Computed values

Compound  Space group  System  Method  Remark  Result
cubic BP  -  Ta incorporated on the B sublattice, Ta relaxes away from the ideal site, net defect charge +2, phonon scattering by carriers not included  HSE06 (partly with r2SCAN force constants) + T-matrix and Boltzmann transport  the same calculation in r2SCAN missed its lab check on dopants that give free carriers; from a small supercell, whose images affect the defect strongly  lattice thermal conductivity at 300 K (1e17 defects/cm³) 525 W/(m K); lattice thermal conductivity at 300 K (1e18 defects/cm³) 467 W/(m K); lattice thermal conductivity at 300 K (1e19 defects/cm³) 299 W/(m K); lattice thermal conductivity at 300 K (1e20 defects/cm³) 104 W/(m K)
corundum-type Ga2O3  -  Fe interstitial defect, defect conc. 1E20/cm3, q = +2, 4 unpaired e⁻, directional avg., excl. free-carrier scattering  PBEsol (partly with r2SCAN force constants) + T-matrix and Boltzmann transport  the same calculation in r2SCAN missed its lab check on dopants that give free carriers; the defect's scattering is probably a little low; leaves out scattering by the defect's spin or reorientation  lattice thermal conductivity at 300 K (with only the defect's force-constant change, as if it had no mass) 11.6 W/(m K)
GaInO4Zn  R3m, rhombohedral  Li incorporated on the In sublattice, ordered cell, q = -2, no phonon-electron scattering, n_def = 1e20 cm⁻³, isotropic average  PBEsol (partly with r2SCAN force constants) + T-matrix and Boltzmann transport  the same calculation in r2SCAN missed its lab check on dopants that give free carriers; the defect's scattering is probably a little low; the real, disordered material conducts heat much less well; rough, as an atom is too loosely held to be harmonic  lattice thermal conductivity at 300 K (free paths limited by boundaries to 20 nm) 4.61 W/(m K); lattice thermal conductivity at 300 K (free paths limited by boundaries to 100 nm) 7.71 W/(m K); lattice thermal conductivity at 300 K (free paths limited by boundaries to 1000 nm) 12.8 W/(m K)
zinc-blende CSi  -  Ca incorporated on the Si sublattice, q = -1, 1 unpaired spin, defect density 1e20 cm⁻³, without phonon-carrier scattering  PBEsol (partly with r2SCAN force constants) + T-matrix and Boltzmann transport  the same calculation in r2SCAN missed its lab check on dopants that give free carriers; the defect's scattering is probably a little low; leaves out scattering by the defect's spin or reorientation; may not be converged in the phonon mesh; from a small supercell, whose images affect the defect strongly; sensitive to a small gap between the defect's levels  lattice thermal conductivity at 300 K (free paths limited by boundaries to 20 nm) 29.2 W/(m K); lattice thermal conductivity at 300 K (free paths limited by boundaries to 100 nm) 62.5 W/(m K); lattice thermal conductivity at 300 K (free paths limited by boundaries to 1000 nm) 96.1 W/(m K)
GaN  -  Zn interstitial defect, defects of charge +2, no scattering by free electrons or holes, mean over crystal directions  PBEsol (partly with r2SCAN force constants) + T-matrix and Boltzmann transport  the same calculation in r2SCAN missed its lab check on dopants that give free carriers; the defect's scattering is probably a little low  lattice thermal conductivity at 300 K (1e17 defects/cm³) 224 W/(m K); lattice thermal conductivity at 300 K (1e18 defects/cm³) 218 W/(m K); lattice thermal conductivity at 300 K (1e19 defects/cm³) 181 W/(m K); lattice thermal conductivity at 300 K (1e20 defects/cm³) 93.9 W/(m K); lattice thermal conductivity at 300 K (1e21 defects/cm³) 35.5 W/(m K)
diamond (C)  -  substitutional Zr, electrically neutral, 1x10^20 defects/cc  r2SCAN + T-matrix and Boltzmann transport  this method missed its lab check  lattice thermal conductivity at 300 K (with only the defect's mass change) 561 W/(m K); lattice thermal conductivity at 300 K (with only the defect's force-constant change) 684 W/(m K)
zinc-blende GeSi  -  W incorporated on the Si sublattice, ordered host lattice, charge-neutral defect with 2 unpaired electron spins, N_defect = 1 x 10^20 cm^-3  r2SCAN + T-matrix and Boltzmann transport  this method missed its lab check; leaves out scattering by the defect's spin or reorientation; the real, disordered material conducts heat much less well  lattice thermal conductivity at 300 K (free paths limited by boundaries to 20 nm) 7.37 W/(m K); lattice thermal conductivity at 300 K (free paths limited by boundaries to 100 nm) 13.9 W/(m K); lattice thermal conductivity at 300 K (free paths limited by boundaries to 1000 nm) 21.7 W/(m K)
wurtzite AlN  P63mc  Sb on Al's site, charge +2, no free-carrier scattering, 1e20 defects/cm³, averaged over directions  r2SCAN + T-matrix and Boltzmann transport  this method missed its lab check on dopants that give free carriers; the defect's scattering is probably a little low  lattice thermal conductivity at 300 K (free paths limited by boundaries to 20 nm) 28.0 W/(m K); lattice thermal conductivity at 300 K (free paths limited by boundaries to 100 nm) 55.3 W/(m K); lattice thermal conductivity at 300 K (free paths limited by boundaries to 1000 nm) 83.7 W/(m K)